Crystal; Space group; Case; Theory; Remark; Result
PbTiScNaO6; R3; -; r2SCAN+rVV10; doubtful; directionally averaged hole effective mass (harmonic mean) 1.755 m0
InNaO2; P63/mmc; constrained to the NaYO2 lattice; r2SCAN; -; static relative permittivity 15.0
Al2BiSbO8; Immm; -; HSE06; -; calculated min. direct gap 2.297 eV
Hg4SSe3; R3m; -; SCAN; doubtful: it includes the strain energy of another functional's geometry; formation energy from the elements -0.18 eV/atom
InAg2; Immm; -; PBEsol; -; formation energy from the elements -0.05 eV/atom
SnCr2MnO6; R3; -; r2SCAN+rVV10; -; volume per atom 10.6 Å³/atom
AlIn2ScN4; Amm2; 10 GPa; MGGAC; -; calculated min. direct gap 2.111 eV
As2S5; Fdd2; -; SCAN+rVV10; -; CBM effective mass 0.81 m0